Calculated properties

formula & space group & system & method & volume per atom [A^3/atom] \\
\hline
Zn$_{3}$GeO$_{4}$ & #8 & - & rev-vdW-DF2 & 13 \\
InNbO2Te2 & P21 & +2% uniaxial strain along [001] & PET-OMat-S (machine-learned potential) & 23 \\